First-principles data

CuAl2 (space group I4/mcm), randomly placed Ru atoms on Cu sites, 6.2 per 100 lattice sites, or 19% of the Cu sites, atoms at rest, averaged over directions | LDA + Kubo-Greenwood on PBEsol geometries | ρ_res 32.9 μΩ cm | ratio of residual resistivity ρ_0 to defect content 5.3 μΩ cm per % of sites
amorphous-phase Ta36Ti54N10, melt-quench model, fixed atomic positions | LDA + Kubo-Greenwood on PBEsol geometries (remark: the same calculation in r2SCAN missed its lab check on glasses; a learned potential made the glass) | electrical resistivity in the T → 0 limit 141 μΩ cm
Ta (space group Im-3m, no. 229), randomly distributed Ru_Ta substitutional defects, c = 6.0/100 per lattice site, no phonons, direction-averaged | PBEsol + Kubo-Greenwood | ρ_res 9.9 μΩ cm | ratio of residual resistivity ρ_0 to defect content 1.7 μΩ cm per % of sites
W (space group Im-3m, no. 229), randomly distributed Mo_W substitutional defects, c = 25.0/100 per lattice site, no phonons, direction-averaged | LDA + Kubo-Greenwood on PBEsol geometries (remark: the extrapolation to zero broadening is over 20% unsure; spin-orbit coupling, which is left out, would probably raise it) | ρ_res 1.1 μΩ cm | ratio of residual resistivity ρ_0 to defect content 0.044 μΩ cm per % of sites
amorphous-phase Ru72Si18N10, melt-quench model, fixed atomic positions | r2SCAN + Kubo-Greenwood on PBEsol geometries (remark: this method missed its lab check on glasses; quenched so fast that a real film may be bonded otherwise; a learned potential made the glass) | electrical resistivity in the T → 0 limit 141 μΩ cm
Ir (space group Fm-3m, no. 225), randomly distributed Ti_Ir substitutional defects, c = 12.0/100 per lattice site, no phonons, direction-averaged | LDA + Kubo-Greenwood on PBEsol geometries (remark: spin-orbit coupling, which is left out, would probably raise it) | ρ_res 38.0 μΩ cm | ratio of residual resistivity ρ_0 to defect content 3.2 μΩ cm per % of sites
TiAl (space group P4/mmm, No. 123), Cl randomly substituted for Al, 5.9 per 100 lattice sites, or 12% of the Al sites, atoms at rest, averaged over directions | LDA + Kubo-Greenwood on PBEsol geometries (remark: many defects may have changed form on relaxing) | ρ_res 70.0 μΩ cm | ratio of residual resistivity ρ_0 to defect content 12 μΩ cm per % of sites
Ru (space group P63/mmc, no. 194), randomly distributed Zn_Ru substitutional defects, c = 6.2/100 per lattice site, no phonons, direction-averaged | LDA + Kubo-Greenwood on PBEsol geometries | ρ_res 36.1 μΩ cm | ratio of residual resistivity ρ_0 to defect content 5.8 μΩ cm per % of sites
NiAl (space group Pm-3m), randomly placed Ru atoms on Ni sites, 6.1 per 100 lattice sites, or 12% of the Ni sites, atoms at rest, averaged over directions | LDA + Kubo-Greenwood on PBEsol geometries | ρ_res 28.8 μΩ cm | ratio of residual resistivity ρ_0 to defect content 4.7 μΩ cm per % of sites
amorphous Al3V, melt-quenched, begun with parallel moments, atoms at rest, two spin channels in parallel | LDA + Kubo-Greenwood on PBEsol geometries (remark: the same calculation in PBEsol missed its lab check on glasses; spin mixing could raise it; a learned potential made the glass) | electrical resistivity in the T → 0 limit 167 μΩ cm
amorphous-phase Ru36Ta24C40, melt-quench model, fixed atomic positions | LDA + Kubo-Greenwood on PBEsol geometries (remark: the same calculation in r2SCAN missed its lab check on glasses; some light atoms bonded to each other; a learned potential made the glass) | electrical resistivity in the T → 0 limit 205 μΩ cm
amorphous Ir36Ta54N10, melt-quenched, atoms at rest | LDA + Kubo-Greenwood on PBEsol geometries (remark: the same calculation in r2SCAN missed its lab check on glasses; not fully relaxed; a learned potential made the glass) | electrical resistivity in the T → 0 limit 174 μΩ cm